DFT results

Compound & System & Theory & Remark & Migration barrier into a neighboring Ta vacancy [eV] \\
\hline
rhenium in place of an tantalum atom in amorphous Ta4N & mean over sites & r²SCAN & not checked against measurements; a learned potential made the glass; sites were chosen for an easy hop of the host's atom & 1.65 \\
indium in place of an tantalum atom in amorphous TaC & mean over sites & PBEsol on r²SCAN geometries & not checked against measurements; a learned potential made the glass; other atoms move most in some hops; some hops don't start from their lowest state; only 2 sites gave a value; sites were chosen for an easy hop of the host's atom & 0.47 \\